r2SCAN+rVV10 run on a free-standing (101) film of 10 cation layers cut from polar orthorhombic (Pca21) HfO2, polar axis c, bare (remark: not checked against measurements; it may have no barrier to the lower form; only metastable) finished: polar displacement at the film centre normalised to bulk, projected on the bulk polarisation direction = 61 %, abs. IP polar displacement, cations vs. anions, film center = 0.184 Å, polar shift of the cation sublattice against the anion sublattice at the slab center, toward the positive face = 0.065 Å
r2SCAN run on N on O's site in amorphous Ga-Zn oxide (Ga:Zn = 2:1), charge +1, as N bonded to an O, with O bonded to Ga at 1.86 Å, Zn at 2.09 Å, and N bonded to Ga at 1.93 Å, Ga at 1.98 Å, Ga at 2.05 Å (remark: a learned potential made the glass) finished: O-N bond length = 1.511 Å, highest harmonic frequency from a partial Hessian of the defect atoms only = 826 cm⁻¹, Bader effective charge of that O = -0.91 e, Bader effective charge of that N = -0.93 e
DD-r2SCAN run on hafnium silicate (space group #141), fluorine-vacancy pair (FO–VO), lowest formation energy configuration for each q (remark: not checked against measurements) finished: minimum eigenvalue of the elastic dipole tensor P(q = +1), electron chemical potential at the VBM (positive for a defect that expands the host) = -9.2 eV, median eigenvalue of Pij for q = +1 and EF = Ev (positive = lattice expansion) = -3.8 eV, highest principal component of the elastic dipole tensor, P_max (charge state +1, Fermi level at the valence band maximum, positive for expansion of the host) = -0.4 eV
PBEsol run on cell of 8 TiO2 units in the α-PbO2 structure with 2 Ti exchanged for La and 2 O for F, most stable arrangement identified, cell fully relaxed at 0 GPa (remark: the same calculation in r2SCAN+rVV10 missed its lab check; the rutile cell is partly reconstructed; the α-PbO2-type cell is partly reconstructed; these methods wrongly put other TiO2 phases below rutile; the α-PbO2-type cell's phonons weren't tested) finished: total energy referenced to the rutile polymorph = -170.4 meV per formula unit
r2SCAN+rVV10 run on bare W(110) slab, reaction MoO2Cl2 → MoO2Cl2* (between the inhibitors) at a full inhibitor layer of acetylacetone (enol) (bound by Hacac → C5H7O2* + ½ H2; 2.7 per nm²), lateral cell area: 1.48 nm² (remark: not checked against measurements) finished: reaction energy to the adsorbed products, relative to the separated reactants = -3.39 eV
PBEsol run on ordered Mg0.5Cd0.5Ag (space group #225), crystal structure from r2SCAN finished: ballistic-limit conductance per cross-sectional area, current crossing the (001) plane = 0.803 ×10¹⁵ S/m², ballistic-limit conductance per cross-sectional area, current crossing the (110) plane = 0.786 ×10¹⁵ S/m², ballistic-limit conductance per cross-sectional area, current crossing the (111) plane = 0.825 ×10¹⁵ S/m²
HISS run on InGaZnO4 (space group P2/m), interstitial H next to interstitial O, with its cations ordered, net spin 1 μB at charge +2 and 0 μB at charge +1, in a metastable form at charge +1 (remark: the pair isn't bound at some charges; such values missed their lab check) finished: classical (Franck-Condon) emission energy for radiative electron capture at charge +2 = 1.33 eV, vertical hole photoionization energy of the defect in charge state +2 = 2.71 eV
r2SCAN on r2SCAN+rVV10 geometries run on bare α-Al2O3(0001), N atom (in C4H12NSi; bonded to 2 C and Si, and to Al of the surface) of the adsorbed product of the step SiMe2(NMe2)2 → SiMe2(NMe2)* + NMe2*, coverage 0.73 per nm² (remark: the product may have lower forms) finished: net Bader charge of the nitrogen atom in the ground state = -1.58 e, atoms-in-molecules (AIM) charge on N with the core vacancy present and its charge counted = -1.37 e, extra electrons in the adsorbate's Bader volumes with the core hole relative to the ground state (overestimate of charge transfer) = 0.14
r2SCAN+rVV10 run on clean GaAs(001)-c(4×4)β surface, reaction Si2H6(g) → SiH3* + SiH3* (dissociative adsorption) at the two atoms of one dimer (bare As and bare As), site: central dimer of a block, cell area: 1.28 nm² (remark: this method missed its lab check on barriers; other bonds change too) finished: activation energy of the reverse reaction = 0.93 eV
CCSD(T)//ωB97X-D3(BJ) run on ionizing collision of an electron with a free TaCl2Br molecule producing TaCl2 + Br⁺ + 2e (remark: not checked against measurements; a ground state's spin is unsure) finished: Eth (thermochemical, 0 K) = 15.66 eV
HSE06 (partly with r2SCAN force constants) + T-matrix and Boltzmann transport run on bixbyite indium(III) oxide (space group #206), arsenic replacing indium (AsIn), S6 site of the In sublattice, net charge +2, ignoring scattering by free electrons and holes (remark: the same calculation in r2SCAN missed its lab check on dopants that give free carriers; the defect's scattering is probably a little low) finished: κph (T = 300 K, n_def = 1 × 10¹⁷ cm⁻³) = 12.8 W m-1 K-1, kL (300 K, defect conc. 1e18 cm⁻³) = 12.7 W m-1 K-1, lattice thermal conductivity (LTC) with 1 × 10^19 defects/cm^3 at T = 300 K = 12.6 W m-1 K-1, lattice contribution to the thermal conductivity at 300 K with 1 × 10²⁰ defects per cm³ = 11.8 W m-1 K-1, phononic thermal conductivity at 300 K with 1 × 10²¹ defects per cubic centimetre = 8.58 W m-1 K-1
RPBE//rev-vdW-DF2 run on SiI(ads) on Mo(110) (remark: the same calculation in rev-vdW-DF2 missed its lab check) finished: ΔEf (vs. SiH4(g), HI(g), H2(g)) = -2.08 eV